At the HSE06 hybrid DFT level, a C substitutional on Al in zinc-blende AlSb (charge +1) shows a radial distance R of the 4 nearest Sb atoms from C of 2.30 Å and a longitudinal force constant Φ$_L$(C–Sb) for the 4 Sb atoms nearest to C of 4.5 eV/Å².